With DFT-r2SCAN, we obtain for Ba3ScIn4 in P4/mmm a plasma frequency of 3.62 eV, a square root of the mean-square Fermi velocity of 5.06 ×10⁵ m/s, a λ × ρ_0 of 21.5 ×10⁻¹⁶ Ω m², a lowest plasma frequency ω_p of 2.49 eV, a largest principal plasma frequency of 4.07 eV and a resistivity–mean free path product along the best axis of 16.9 ×10⁻¹⁶ Ω m². With DFT-r2SCAN, we obtain for CoTi4Zr in C2/m, no. 12 a plasma frequency of 2.14 eV, a square root of the mean-square Fermi velocity of 1.89 ×10⁵ m/s, a λ × ρ_0 of 23.1 ×10⁻¹⁶ Ω m², a lowest plasma frequency ω_p of 1.49 eV, a largest principal plasma frequency of 2.59 eV and a resistivity–mean free path product along the best axis of 16.0 ×10⁻¹⁶ Ω m².